Calculated properties

Crystal & Space group & Functional & Remark & Energy of mixing from RbHgBiBr6 and RbHgBiCl6 in the P312 structure [meV/atom] \\
\hline
RbHgBiBrCl$_{5}$ & P1, #1 & DFT-LDA & doubtful: it includes the strain energy of another functional's geometry & 4.818 \\